{"formula": "Ba2Sr7", "case": "slab model of the (10-11) surface, about 10 Å thick ({811} on the underlying cubic axes)", "xc": "DFT-PBEsol", "lattice parameter a [angstrom]": 6.683, "cell parameter along the b axis [angstrom]": 27.11, "mean distance to the closest neighbouring atom [angstrom]": 4.001, "thickness d from the bottommost to the topmost atom [angstrom]": 9.855}
{"formula": "GaBNP", "sg": "C2/m", "case": "sheet, 2 layers", "xc": "HISS+SOC", "remark": "doubtful: the k-points may have missed a band edge, or a crossing of bands", "computed VBM–CBM gap [eV]": 2.64}
{"formula": "TlCuTiTe3(010) surface", "sg": "No. 11", "case": "3.9 Å film", "xc": "HSEsol", "remark": "doubtful: this k-mesh is coarse for a metal", "ionization potential [eV]": 5.86}
{"formula": "Mg3AgZn8", "sg": "No. 156", "xc": "hybrid DFT (HSE06)", "density of states N(E) averaged over approximately E_F ± 0.4 eV [states/eV per atom]": 0.196}
{"formula": "C15 TbAl2", "xc": "r2SCAN+SOC", "density of states N(E) averaged over approximately E_F ± 0.4 eV [states/eV per atom]": 0.620, "highest spin magnetic moment among all atomic sites [μ_B]": 5.960, "maximum absolute m_orb over all atomic sites [μ_B]": 0.400}
{"formula": "NiCuC4N4", "case": "nanosheet", "xc": "DFT (r2SCAN)", "computed highest occupied to lowest unoccupied eigenvalue gap [eV]": 1.532}
{"formula": "K2Na2HgAs2(0001) surface", "sg": "No. 166", "case": "9.4 Å film", "xc": "hybrid DFT (HSE06)", "CBM depth below vacuum [eV]": 1.16}
{"formula": "Fe3Pt2Ni", "sg": "P4/mmm", "xc": "vdW-DF-cx", "computed VBM–CBM gap [eV]": 0.00}